compound, system, method, remark, reaction energy (each species adsorbed separately) [eV]
reaction Ru(PhEt)* → Ru(cyclo[C(CHCH3)CHCHCHCHCH])* + H* on Ru(10-11), PhEt: ethylbenzene, rev-vdW-DF2, this method puts whole depositions too far uphill, -0.84
surface reaction MoO2Br2(ads) + AlH2(ads) → AlH2Br(ads) + MoO2Br(ads) on Mo(110), -, r2SCAN+rVV10//rev-vdW-DF2, this method puts whole depositions too far uphill, 0.17